Computed values

When monoclinic TaNbCN [P2_1/m, no. 11] is calculated with PBEsol+DMFT, the highest long-lived on-site d-electron moment in the paramagnetic (PM) phase is 0.097 μB, the maximum equal-time d-shell moment is 1.636 μB and the mass enhancement m*/m is 1.043.
When hexagonal ordered Zr0.75Ti0.25Sb [P-6m2, no. 187] (P-6m2-ordered, unlike-pair fraction 50%) is calculated with HSE06 hybrid DFT, the DOS within ~0.4 eV of E_F is 0.426 states/eV per atom.
When Fe3Sn4 [C2/m] is calculated with PET-OMat-S (machine-learned potential), the bulk elastic modulus is 83 GPa.
In experiments on TiAlCo2 (L2_1, Fm-3m), the saturation moment per atom is 0.177 μB. When TiAlCo2 [P4/mmm] is calculated with LAK (remark: doubtful), the net magnetic moment μ is 0.25 μ_B/atom.